Simulation summary

We ran PBEsol on HSE06 geometries on a lithium dopant on a gallium site neighboring a fluorine dopant on a nitrogen site in wurtzite GaN (P63mc, No. 186) (charge +1, spin 1/2, about Cs symmetry, nucleus: N with 4 Ga at 1.94 to 1.95 Å, 3.0 Å from the atom with the most spin) and found that its isotropic hyperfine parameter A_iso of ¹⁴N is 2.10 MHz, its nitrogen-14 anisotropic hyperfine parameter (A∥ − a)/2 is 2.85 MHz, its CQ(¹⁴N) is 0.36 MHz and its Voronoi spin population of the atom is 0.053 electrons.

We ran r2SCAN on HSE06 geometries on a palladium dopant on a silicon site in beta-N4Si3 (P63/m, No. 176) (charge -2, spin 1, about Cs symmetry, nucleus: N with 2 Si at 1.62 to 1.64 Å and 1 Pd at 2.03 Å, 2.03 Å from the atom with the most spin, mean of 2 alike) (remark: in a test radical the isotropic part was over 25% off the all-electron value) and found that its isotropic hyperfine parameter A_iso of ¹⁴N is 5.59 MHz and its nitrogen-14 anisotropic hyperfine parameter (A∥ − a)/2 is 1.73 MHz.

We ran r2SCAN on HSE06 geometries on a zirconium dopant on an aluminum site neighboring a hafnium dopant on an aluminum site in wurtzite AlN (P63mc, No. 186) (charge +1, spin 1/2, about C1 symmetry, nucleus: N with 2 Al at 1.85 to 1.87 Å, 1 Hf at 2.04 Å and 1 Zr at 2.08 Å, 2.08 Å from the atom with the most spin) (remark: in a test radical the isotropic part was over 25% off the all-electron value) and found that its isotropic hyperfine parameter A_iso of ¹⁴N is 2.17 MHz and its nitrogen-14 anisotropic hyperfine parameter (A∥ − a)/2 is 2.52 MHz.

When copper at an interstitial site neighboring a nitrogen dopant on an oxygen site in monoclinic HfO2 (charge -1, spin 1/2, on the O site with 4 Hf at a mean 2.20 Å, about C1 symmetry, nucleus: N with 1 Cu at 2.11 Å and 4 Hf at 2.14 to 2.22 Å, part of the defect, 2.11 Å from the atom with the most spin) is calculated with HSE06 (remark: this charge is never the stable one), the isotropic hyperfine parameter A_iso of ¹⁴N is 0.51 MHz, the nitrogen-14 anisotropic hyperfine parameter (A∥ − a)/2 is 0.54 MHz, the CQ(¹⁴N) is 1.15 MHz, the asymmetry of the EFG tensor is 0.34, the Voronoi spin population of the atom is 0.010 electrons and the p contribution to the site's PAW-sphere spin magnetisation is 0.004 electrons.

We ran HSE06 on a silicon dopant on a boron site neighboring a carbon dopant on a boron site in zinc-blende BN (charge +1, spin 1/2, about Cs symmetry, nucleus: N with 2 B at 1.49 Å and 1 Si at 1.63 Å, 2.07 Å from the atom with the most spin) (remark: this charge is never the stable one) and found that its isotropic hyperfine parameter A_iso of ¹⁴N is 67.9 MHz, its nitrogen-14 anisotropic hyperfine parameter (A∥ − a)/2 is 7.71 MHz, its CQ(¹⁴N) is -1.49 MHz, its asymmetry of the EFG tensor is 0.62, its Voronoi spin population of the atom is 0.144 electrons and its PAW-sphere s spin population of the atom is 0.022 electrons.

We ran PBEsol on HSE06 geometries on a nitrogen dopant on an oxygen site neighboring a carbon dopant on an oxygen site in monoclinic O2Zr (charge 0, spin 1/2, on the O site with 4 Zr at a mean 2.21 Å and the O site with 3 Zr at a mean 2.09 Å, about C1 symmetry, nucleus: N with 1 C at 1.41 Å and 3 Zr at 2.11 to 2.56 Å, part of the defect and with the most spin) (remark: this charge is never the stable one) and found that its isotropic hyperfine parameter A_iso of ¹⁴N is 7.63 MHz, its nitrogen-14 anisotropic hyperfine parameter (A∥ − a)/2 is 15.2 MHz, its CQ(¹⁴N) is -2.50 MHz and its Voronoi spin population of the atom is 0.316 electrons.

When copper at an interstitial site neighboring a nitrogen dopant on an oxygen site in alpha-Al2O3 (R-3c, No. 167) (charge +2, spin 1, about C1 symmetry, nucleus: N with 4 Al at 1.90 to 2.03 Å and 1 Cu at 1.94 Å, part of the defect, 1.94 Å from the atom with the most spin) is calculated with r2SCAN on HSE06 geometries (remark: in a test radical the isotropic part was over 25% off the all-electron value), the isotropic hyperfine parameter A_iso of ¹⁴N is 11.2 MHz and the nitrogen-14 anisotropic hyperfine parameter (A∥ − a)/2 is 10.5 MHz.

When a fluorine dopant on an oxygen site neighboring an aluminum dopant on a silicon site in sinoite (N2OSi2) (charge -1, spin 1/2, about C1 symmetry, nucleus: N with 3 Si at 1.71 to 1.78 Å, 1.78 Å from the atom with the most spin) is calculated with HSE06 (remark: this charge is never the stable one), the isotropic hyperfine parameter A_iso of ¹⁴N is 51.7 MHz, the nitrogen-14 anisotropic hyperfine parameter (A∥ − a)/2 is 4.59 MHz, the CQ(¹⁴N) is -2.19 MHz, the asymmetry of the EFG tensor is 0.12, the Voronoi spin population of the atom is 0.104 electrons and the PAW-sphere s spin population of the atom is 0.017 electrons.

When hydrogen at an interstitial site neighboring a nitrogen dopant on an oxygen site in MgO (Fm-3m, No. 225) (charge -1, spin 1/2, about Cs symmetry, nucleus: N with 6 Mg at 2.03 to 2.06 Å, part of the defect, 3.43 Å from the atom with the most spin) is calculated with r2SCAN on HSE06 geometries (remark: this charge is never the stable one; in a test radical the isotropic part was over 25% off the all-electron value), the isotropic hyperfine parameter A_iso of ¹⁴N is -0.41 MHz and the nitrogen-14 anisotropic hyperfine parameter (A∥ − a)/2 is 0.05 MHz.

When Mg on Hf's site next to N on O's site in HfZrO4 (Pc) (polar orthorhombic phase, Hf and Zr in alternate (001) planes, charge +2, spin 1/2, on the O site with 2 Hf and 1 Zr at a mean 2.11 Å, about C1 symmetry, nucleus: N with 2 O at 1.34 to 1.36 Å, 1 Mg at 2.30 Å and 1 Hf at 2.31 Å, part of the defect and with the most spin) is calculated with HSE06, the isotropic hyperfine parameter A_iso of ¹⁴N is 36.0 MHz, the nitrogen-14 anisotropic hyperfine parameter (A∥ − a)/2 is 36.8 MHz, the CQ(¹⁴N) is 4.67 MHz, the asymmetry of the EFG tensor is 0.35, the Voronoi spin population of the atom is 0.599 electrons and the PAW-sphere s spin population of the atom is 0.020 electrons.